Calculated properties

| crystal | space group | case | method | result |
|---|---|---|---|---|
| Al<sub>3</sub>IrSc<sub>3</sub>Si<sub>2</sub> | P-62m, no. 189 | 193Ir Mössbauer spectroscopy | r2SCAN meta-GGA | Ir Mössbauer shift δ (w.r.t. Ir metal) 1.00 mm/s |
| Ti2CrIr | P4/mmm | 193Ir Mössbauer spectrum | r2SCAN meta-GGA | Ir Mössbauer shift δ (w.r.t. Ir metal) 1.36 mm/s |
| Ru2Ir | Cmcm | 193Ir Mössbauer spectrum | r2SCAN meta-GGA | Ir Mössbauer shift δ (w.r.t. Ir metal) 0.92 mm/s |
| Sr<sub>6</sub>IrC<sub>2</sub>N<sub>7</sub> | P2<sub>1</sub>2<sub>1</sub>2, no. 18 | 193Ir Mössbauer spectroscopy | r2SCAN meta-GGA | Ir Mössbauer shift δ (w.r.t. Ir metal) 2.02 mm/s |
| IrMgSc<sub>2</sub> | P4/mmm, no. 123 | 193Ir Mössbauer spectroscopy | r2SCAN meta-GGA | Ir Mössbauer shift δ (w.r.t. Ir metal) 1.56 mm/s |
| IrLa<sub>3</sub>Si<sub>2</sub> | Pnma, no. 62 | 193Ir Mössbauer spectroscopy | r2SCAN meta-GGA | Ir Mössbauer shift δ (w.r.t. Ir metal) 1.24 mm/s |
| IrTa<sub>6</sub>Sb | Pm-3, no. 200 | 193Ir Mössbauer spectroscopy | r2SCAN meta-GGA | Ir Mössbauer shift δ (w.r.t. Ir metal) 1.04 mm/s; quadrupolar splitting for Ir 0.00 mm/s |
| PtIrB | P2<sub>1</sub>/m, no. 11 | 193Ir Mössbauer spectroscopy | r2SCAN meta-GGA | Ir Mössbauer shift δ (w.r.t. Ir metal) -0.24 mm/s |
| Au<sub>2</sub>IrRhLa<sub>4</sub> | P2/m, no. 10 | 193Ir Mössbauer spectroscopy | r2SCAN meta-GGA | Ir Mössbauer shift δ (w.r.t. Ir metal) 3.67 mm/s |
| ScIrIn2 | Cmcm | 193Ir Mössbauer spectrum | r2SCAN meta-GGA | Ir Mössbauer shift δ (w.r.t. Ir metal) 0.46 mm/s |
| YIrGe | Pnma | 193Ir Mössbauer spectrum | r2SCAN meta-GGA | Ir Mössbauer shift δ (w.r.t. Ir metal) -0.03 mm/s |
| Sn<sub>3</sub>Ir<sub>2</sub>RuMg<sub>3</sub> | P-62m, no. 189 | 193Ir Mössbauer spectroscopy | r2SCAN meta-GGA | Ir Mössbauer shift δ (w.r.t. Ir metal) -0.20 mm/s |
| ZnIrSc<sub>2</sub> | P4/mmm, no. 123 | 193Ir Mössbauer spectroscopy | r2SCAN meta-GGA | Ir Mössbauer shift δ (w.r.t. Ir metal) 1.56 mm/s |
| IrRuMg<sub>4</sub>Ge<sub>2</sub> | P-6m2, no. 187 | 193Ir Mössbauer spectroscopy | r2SCAN meta-GGA | Ir Mössbauer shift δ (w.r.t. Ir metal) 0.40 mm/s |
| GaIn<sub>3</sub>IrCa | Pmma, no. 51 | 193Ir Mössbauer spectroscopy | r2SCAN meta-GGA | Ir Mössbauer shift δ (w.r.t. Ir metal) -0.33 mm/s |
| IrNi<sub>2</sub>Ta | P4/mmm, no. 123 | 193Ir Mössbauer spectroscopy | r2SCAN meta-GGA | Ir Mössbauer shift δ (w.r.t. Ir metal) 1.17 mm/s |
| Sc4Ir2Ga | R-3m | 193Ir Mössbauer spectrum | r2SCAN meta-GGA | Ir Mössbauer shift δ (w.r.t. Ir metal) 2.30 mm/s |
| Cu<sub>2</sub>Ir<sub>2</sub>Y<sub>3</sub>Si<sub>4</sub> | Immm, no. 71 | 193Ir Mössbauer spectroscopy | r2SCAN meta-GGA | Ir Mössbauer shift δ (w.r.t. Ir metal) 0.04 mm/s |
| IrLaCN | P4/nmm, no. 129 | 193Ir Mössbauer spectroscopy | r2SCAN meta-GGA | Ir Mössbauer shift δ (w.r.t. Ir metal) -0.70 mm/s |
| In<sub>4</sub>Ir<sub>4</sub>Sr<sub>3</sub> | I-43m, no. 217 | 193Ir Mössbauer spectroscopy | r2SCAN meta-GGA | Ir Mössbauer shift δ (w.r.t. Ir metal) -0.22 mm/s |
| IrBa<sub>6</sub>P | P-31m, no. 162 | 193Ir Mössbauer spectroscopy | r²SCAN+rVV10 | Ir Mössbauer shift δ (w.r.t. Ir metal) 3.15 mm/s |
| IrMoZr<sub>2</sub> | Fm-3m, no. 225 | 193Ir Mössbauer spectroscopy | r2SCAN meta-GGA | Ir Mössbauer shift δ (w.r.t. Ir metal) 1.44 mm/s; quadrupolar splitting for Ir 0.00 mm/s |
| Sn<sub>2</sub>PdIrLa | P4/nmm, no. 129 | 193Ir Mössbauer spectroscopy | r2SCAN meta-GGA | Ir Mössbauer shift δ (w.r.t. Ir metal) 0.21 mm/s |
| Ga<sub>3</sub>Ir<sub>2</sub>NiZr<sub>2</sub>Hf | Amm2, no. 38 | 193Ir Mössbauer spectroscopy | r2SCAN meta-GGA | Ir Mössbauer shift δ (w.r.t. Ir metal) 1.37 mm/s |